Calculations on CaGa$_{2}$Sr$_{5}$Zn$_{4}$ (P3m1) with AM05 yield an electronic DOS in a window of about ±0.4 eV centered on the Fermi energy of 0.595 states/eV per atom.
With HISS, we obtain for La-site Y (Y$_{La}$) in AlCu$_{3}$Ga$_{4}$La$_{2}$ (P$\bar{4}$m2) (1 in 8) an electronic DOS in a window of about ±0.4 eV centered on the Fermi energy of 0.345 states/eV per atom.